When the reaction O-Sb(OEt)2* + H → O-Sb(OEt)* + EtOH (ligand's removal by a hydrogen atom; following O-H* + Sb(OEt)3 → O-Sb(OEt)2* + EtOH; the grafted Sb is bonded to one O of the surface) on α-cristobalite SiO$_{2}$(101) terminated by 4.9 non-geminal single silanol groups per nm² (in-plane supercell area 1.63 nm²) is calculated with RPBE//r2SCAN+rVV10 (remark: not checked against measurements; a lower path may exist), the activation barrier from the adsorbed state is 0.32 eV, the TS energy vs. separated reactants is 0.39 eV, the ΔE‡_rev (adsorbed products) is 2.04 eV and the overall energy barrier including desorption (largest rise from any state to a later one) is 0.39 eV.